Simulation summary

rutile O₂Ti, substitutional chromium on the titanium site, charge 0, spin 1, about C2 symmetry, nucleus: Cr with 6 O at 1.76 to 2.08 Å, part of the defect and with the most spin; DD-PBE0 on HSE06 geometries (remark: transition-metal guests' couplings missed their lab check; the orbital term is left out, and may be large); isotropic ⁵³Cr hyperfine coupling a: 27.8 MHz; axial ⁵³Cr hyperfine coupling b (A∥ = a + 2b): -9.39 MHz
gas-phase dissociative electron attachment e⁻ + ScCl3(SMe2) → ScCl2(SMe2)⁻ (as loosely held pieces) + Cl; CCSD(T)//ωB97X-D3(BJ) (remark: not checked against measurements; spin-contaminated); thermochemical threshold energy at 0 K: 4.89 eV
ferroelectric Bi₂O₉SrTa₂, magnesium interstitial defect; r2SCAN with HSE06 band edges (remark: a further charge may be stable; a lower state may be missing); highest stable charge: 2 e; lowest stable charge: 0.00 e
N₅Ta₄ (I4/m, No. 87), niobium interstitial migration; PBEsol on r2SCAN geometries (remark: not checked against measurements); migration barrier (along [001]): 5.59 eV; upper bound on the migration barrier (in all three dimensions): 5.59 eV; solution energy at the highest saddle (against bulk Nb): 5.72 eV
Mg at the coincidence interface of Mo(110) with Ta-terminated WC-type TaN(0001), one solute atom per 1.05 nm², matched at 15:14 surface cells, rotated by 0.4°, TaN strained by 1.4% and -0.7%; DFT-r2SCAN (remark: not checked against measurements; an idealized interface, with no sites tried inside the TaN); segregation energy from a substitutional site in bulk Mo (negative if bound) (most stable site): -0.08 eV
HfO₄Si (I4₁/amd, No. 141), substitutional strontium on the hafnium site, under the most favourable growth conditions for the dopant, Δμ_Sr = -6.17 eV and Δμ_Hf = -9.45 eV relative to the elemental phases; r2SCAN with HSE06 band edges (remark: not checked against measurements); formation energy with Fermi level at valence band top (charge 0): 6.74 eV; formation energy with Fermi level at valence band top (charge -2): 8.19 eV; formation energy with Fermi level in mid gap: 0.94 eV
reaction Sc(acac)3(g) + SiH3N(CH3)2(g) → ScSi(s) + 9/4 CH3C(O)CHCCH2(g) + CH3NCH2(g) + 15/4 CO(g) + 23/4 H2(g), acac: acetylacetonate; r2SCAN+rVV10//rev-vdW-DF2 (remark: this method missed its lab check, putting depositions too far uphill); electronic reaction energy: 17.58 eV; reaction free energy with each gas at 1 bar (200 °C): 8.52 eV; reaction free energy with each gas at 1 bar (300 °C): 6.94 eV; reaction free energy with each gas at 1 bar (400 °C): 5.36 eV
monoclinic O₂Zr (P2₁/c, No. 14), substitutional gold on the zirconium site, charge 0, spin 1/2, about C1 symmetry, nucleus: Au with 4 O at 1.94 to 2.01 Å, part of the defect, 3.03 Å from the atom with the most spin; DD-PBE0 on HSE06 geometries (remark: transition-metal guests' couplings missed their lab check; this charge is never the stable one); isotropic ¹⁹⁷Au hyperfine coupling a: 2.14 MHz; axial ¹⁹⁷Au hyperfine coupling b (A∥ = a + 2b): 0.47 MHz